Simulation summary

Crystal; Space group; Functional; Remark; CBM effective mass [m₀]
ordered Ba0.5Sr0.5Mo0.5W0.5O4; I-4m2; LDA+U; -; 1.10
Zn3Mg3S2TeSe3; Cm; r²SCAN; -; 0.19
PbAgLiF6; P312; r²SCAN+SOC; -; 0.76
Ga2Al2InCuO8; Imm2; r²SCAN; doubtful: the gap is so narrow that the bands may be inverted; 0.84